DFT results

## CeBiMg2Mo6O24 in P21, No. 4
r²SCAN results
energy of formation: -2.25 eV per atom

## Ca3N2 in C2/m
HSE06 results
theoretical least direct gap: 2.31 eV
experiment: Ca3N2 (α, anti-bixbyite, Ia-3): band gap = 1.55 eV

## rhombohedral copper scandium oxide, He interstitial (He_i)
r²SCAN results
binding energy of one added He atom: -0.95 eV
volume that one added He atom takes up: 0.9 Å³
change of the cell's net moment with one He atom added: 0.00 μB

## Ta4FeSi3 in I4/mcm, No. 140
r²SCAN results
net moment: 0.00 μB per atom